Simulation summary

## A-La2O3, nitrogen substituting for oxygen adjacent to germanium substituting for lanthanum (NO–GeLa), charge +3, spin 1/2, on the O site with 4 La at a mean 2.39 Å, about C1 symmetry, nucleus: La with 7 O at 2.32 to 2.85 Å and 1 N at 2.86 Å, 2.86 Å from the atom with the most spin
DD-PBE0 on HSE06 geometries results
remark: the isotropic part lacks core polarization
isotropic part of the ¹³⁹La hyperfine tensor: -15.3 MHz
¹³⁹La dipolar hyperfine term A_dip (A∥ = A_iso + 2A_dip): 3.27 MHz